Simulation summary

- RbNaTa$_4$O$_{12}$ (No. 216): PBEsol atomic volume 15.9 Å^3/atom
- Cd12S10TeSe (P1): Stillinger-Weber (force field) atomic volume 25.8 Å^3/atom
- CdZn4S4Se (Cm): Stillinger-Weber (force field) atomic volume 21.4 Å^3/atom
- HfZr$_2$N$_4$ (No. 74): PBEsol atomic volume 13.2 Å^3/atom
- AgP2SbSe6 (C2): r2SCAN+D3(BJ) atomic volume 25.6 Å^3/atom
- TaAl (No. 166): PBE atomic volume 17.4 Å^3/atom
- Sn$_4$Se$_7$S (No. 1): LDA atomic volume 28.3 Å^3/atom
- Ti$_2$SO (No. 44): PBE atomic volume 12.7 Å^3/atom